Simulation summary

Calculations on an In atom (bonded to 5 O at 2.05 to 2.18 Å) in amorphous InGaZnO4 of low density (5.24 g/cm³) (defect-free, quenched sample 7) with HSE06 on r2SCAN geometries (remark: such values missed their lab check, which had only other elements; a learned potential made the glass) yield a quadrupole coupling C_Q of ¹¹⁵In of -210 MHz.